DFT results

[r²SCAN] MgZnO2 (Pmc21) with 3.12% of the O sites occupied by Cl (1.3×10²¹ cm⁻³), ordered alloy, periodic array of neutral dopants, site beside 2 Mg and 2 Zn, at the undoped r2SCAN lattice, site symmetry m (remark: not checked against measurements; another form is close in energy, and other methods may prefer it): average distance from Cl to its nearest neighbors = 2.412 Å, min. NN distance of Cl = 2.382 Å, largest distance from Cl to a nearest neighbor = 2.495 Å, Cl off-center displacement = 0.11 Å, mean undoped-host bond length at the substitution site = 1.977 Å, average linear lattice strain if the cell were allowed to relax = 0.776 %